First-principles data

amorphous mixed oxide of indium, gallium and zinc in the atomic proportions 2:1:2, In atom (bonded to 6 O at 2.08 to 2.24 Å), melt-quench model no. 3, without defects; r²SCAN (remark: such values missed their lab check, which had only other elements; a learned potential made the glass); ¹¹⁵In quadrupolar coupling constant C_Q: -147 MHz; EFG asymmetry parameter η: 0.38
a-InGaZnO4 (cooling rate 270 K/ps), In atom (bonded to 5 O; 3.24 Å from the defect) at an O vacancy holding one H (charge +1; as H on metal; the missing O was bonded to 1 In and 2 Ga; nearest metals Ga at 1.8 Å, Ga at 2.0 Å, In at 2.5 Å, In at 3.2 Å and Zn at 3.2 Å); r²SCAN (remark: such values missed their lab check, which had only other elements; a learned potential made the glass; includes a lasting rearrangement of the glass); ¹¹⁵In quadrupolar coupling constant C_Q: 309 MHz; EFG asymmetry parameter η: 0.35
a-In2O3, In atom (bonded to 6 O at 2.10 to 2.28 Å), melt-quench model no. 3, without defects; r²SCAN (remark: such values missed their lab check, which had only other elements; a learned potential made the glass); ¹¹⁵In quadrupolar coupling constant C_Q: -140 MHz; EFG asymmetry parameter η: 0.86
amorphous mixed oxide of indium, gallium and zinc in the atomic proportions 1:1:4, In atom (bonded to 5 O at 2.12 to 2.37 Å), melt-quench model no. 3, without defects; r²SCAN (remark: such values missed their lab check, which had only other elements; a learned potential made the glass); ¹¹⁵In quadrupolar coupling constant C_Q: -196 MHz; EFG asymmetry parameter η: 0.49
amorphous mixed oxide of indium, gallium and zinc in the atomic proportions 1:3:6, In atom (with a share of the trapped electrons; neighbours O at 2.19, 2.19, 2.25, 2.25 and 2.28 Å; nearest metal Zn at 3.01 Å; 3.05 Å from the defect) at interstitial H (charge -1; as a hydroxyl; nearest metals Ga at 2.3 Å, Zn at 2.4 Å, Zn at 2.7 Å, Zn at 2.8 Å and In at 3.0 Å); LAK on r²SCAN geometries (remark: such values missed their lab check, which had only other elements; a learned potential made the glass; metals trap two of the electrons, and in HSE06 such forms are almost never as stable as charge +1); ¹¹⁵In quadrupolar coupling constant C_Q: -78 MHz; EFG asymmetry parameter η: 0.62
amorphous mixed oxide of indium, gallium and zinc in the atomic proportions 3:1:1, In atom (bonded to 4 O; to 5 O without the defect; 2.58 Å from the defect) at an O vacancy holding one H (charge +1; as H on metal; the missing O was bonded to 3 In and 1 Ga; nearest metals Ga at 1.7 Å, In at 2.3 Å, In at 2.6 Å, In at 2.7 Å and In at 3.3 Å); r²SCAN (remark: such values missed their lab check, which had only other elements; a learned potential made the glass); ¹¹⁵In quadrupolar coupling constant C_Q: 254 MHz; EFG asymmetry parameter η: 0.20
amorphous mixed oxide of indium, gallium and zinc in the atomic proportions 4:2:3, In atom (bonded to 5 O at 2.05 to 2.24 Å), melt-quench model no. 3, without defects; HSE06 on r²SCAN geometries (remark: such values missed their lab check, which had only other elements; a learned potential made the glass); ¹¹⁵In quadrupolar coupling constant C_Q: 246 MHz
amorphous mixed oxide of indium, gallium and zinc in the atomic proportions 5:1:3, In atom (bonded to 5 O; to 6 O without the defect; 3.94 Å from the defect) at interstitial H (charge +1; as a hydroxyl; nearest metals Ga at 2.4 Å, Zn at 2.5 Å, Zn at 2.6 Å, Zn at 3.1 Å and Ga at 3.2 Å); LAK on r²SCAN geometries (remark: such values missed their lab check, which had only other elements; a learned potential made the glass; includes a lasting rearrangement of the glass); ¹¹⁵In quadrupolar coupling constant C_Q: -208 MHz
amorphous mixed oxide of indium, gallium and zinc in the atomic proportions 1:1:2, In atom (bonded to 7 O at 2.12 to 2.52 Å), melt-quench model no. 5, without defects; HSE06 on r²SCAN geometries (remark: such values missed their lab check, which had only other elements; a learned potential made the glass); ¹¹⁵In quadrupolar coupling constant C_Q: -122 MHz
amorphous In-Ga oxide (In:Ga = 1:1), In atom (neighbours O at 2.12, 2.12, 2.14 and 2.27 Å; H at 1.78 and 2.34 Å; nearest metal Ga at 3.07 Å; 1.78 Å from the defect) at an O vacancy holding two H (charge 0; as two H on metals; the missing O was bonded to 2 In and 1 Ga; nearest metals Ga at 1.9 Å, In at 2.1 Å, In at 2.2 Å, Ga at 3.6 Å and In at 3.7 Å); r²SCAN (remark: such values missed their lab check, which had only other elements; a learned potential made the glass); ¹¹⁵In quadrupolar coupling constant C_Q: -337 MHz; EFG asymmetry parameter η: 0.63
amorphous mixed oxide of indium, gallium and zinc in the atomic proportions 4:1:1, In atom (bonded to 5 O; 3.87 Å from the defect) at an O vacancy holding one H (charge -1; as H on metal; the missing O was bonded to 2 In and 2 Ga; nearest metals Ga at 1.8 Å, Ga at 2.2 Å, In at 2.3 Å, In at 2.3 Å and Ga at 3.4 Å); r²SCAN (remark: such values missed their lab check, which had only other elements; a learned potential made the glass; the structure isn't a minimum in HSE06; it may ionize in a larger cell; metals trap two of the electrons, and in HSE06 such forms are almost never as stable as charge +1); ¹¹⁵In quadrupolar coupling constant C_Q: -214 MHz; EFG asymmetry parameter η: 0.69
amorphous In-Zn-O with In:Zn = 1:1, In atom (bonded to 5 O; 2.85 Å from the defect) at interstitial H (charge +1; as a hydroxyl; nearest metals Zn at 2.3 Å, Zn at 2.5 Å, In at 2.7 Å, Zn at 2.7 Å and In at 2.9 Å); HSE06 on r²SCAN geometries (remark: such values missed their lab check, which had only other elements; a learned potential made the glass; includes a lasting rearrangement of the glass); ¹¹⁵In quadrupolar coupling constant C_Q: -246 MHz
amorphous In-Ga-Zn oxide (In:Ga:Zn = 10:1:1), In atom (bonded to 6 O at 2.12 to 2.30 Å), defect-free, quenched sample 3; r²SCAN (remark: such values missed their lab check, which had only other elements; a learned potential made the glass); ¹¹⁵In quadrupolar coupling constant C_Q: -141 MHz; EFG asymmetry parameter η: 0.42
amorphous In-Ga-Zn oxide (In:Ga:Zn = 2:1:1), In atom (bonded to 6 O; 3.43 Å from the defect) at an O vacancy holding two H (charge 0; as two H on metals; the missing O was bonded to 1 In, 1 Ga and 2 Zn; nearest metals In at 1.9 Å, Ga at 2.0 Å, Zn at 2.1 Å, Zn at 2.2 Å and Zn at 3.6 Å); HSE06 on r²SCAN geometries (remark: such values missed their lab check, which had only other elements; a learned potential made the glass); ¹¹⁵In quadrupolar coupling constant C_Q: -150 MHz
amorphous In-Zn-O with In:Zn = 5:1, In atom (bonded to 6 O at 2.07 to 2.42 Å), melt-quench model no. 1, without defects; r²SCAN with semicore states (remark: such values missed their lab check, which had only other elements; a learned potential made the glass); ¹¹⁵In quadrupolar coupling constant C_Q: 212 MHz
amorphous In-Ga-O with In:Ga = 2:1, In atom (neighbours O at 2.09, 2.12, 2.17, 2.18, 2.19 and 2.26 Å; nearest metal Ga at 2.87 Å; 2.56 Å from the defect) at interstitial H (charge +1; as a hydroxyl; nearest metals In at 2.6 Å, In at 2.6 Å, In at 2.9 Å, In at 3.2 Å and Ga at 3.4 Å); HSE06 on r²SCAN geometries (remark: such values missed their lab check, which had only other elements; a learned potential made the glass); ¹¹⁵In quadrupolar coupling constant C_Q: -150 MHz; EFG asymmetry parameter η: 0.61
amorphous mixed oxide of indium, gallium and zinc in the atomic proportions 1:3:2, In atom (bonded to 6 O; 3.35 Å from the defect) at an O vacancy holding one H (charge -1; as H on metal; the missing O was bonded to 2 Ga and 1 Zn; nearest metals Zn at 1.9 Å, Ga at 2.0 Å, Ga at 2.7 Å, Ga at 3.2 Å and In at 3.4 Å); r²SCAN (remark: such values missed their lab check, which had only other elements; a learned potential made the glass; metals trap two of the electrons, and in HSE06 such forms are almost never as stable as charge +1); ¹¹⁵In quadrupolar coupling constant C_Q: 355 MHz; EFG asymmetry parameter η: 0.40
amorphous mixed oxide of indium, gallium and zinc in the atomic proportions 3:1:2, In atom (bonded to 5 O; to 6 O without the defect; 2.48 Å from the defect) at an O vacancy holding one H (charge +1; as H on metal; the missing O was bonded to 2 In and 2 Zn; nearest metals Zn at 1.8 Å, In at 2.1 Å, In at 2.5 Å, Zn at 2.6 Å and In at 3.1 Å); HSE06 on r²SCAN geometries (remark: such values missed their lab check, which had only other elements; a learned potential made the glass; the sign means little, as η is near 1); ¹¹⁵In quadrupolar coupling constant C_Q: -227 MHz
amorphous In-Ga oxide (In:Ga = 3:1), In atom (bonded to 4 O; 3.72 Å from the defect) at interstitial H (charge -1; as H on metal; nearest metals In at 1.9 Å, In at 2.0 Å, In at 3.2 Å, In at 3.4 Å and In at 3.5 Å); r²SCAN (remark: such values missed their lab check, which had only other elements; a learned potential made the glass; usually not the lowest form at this charge); ¹¹⁵In quadrupolar coupling constant C_Q: -347 MHz; EFG asymmetry parameter η: 0.06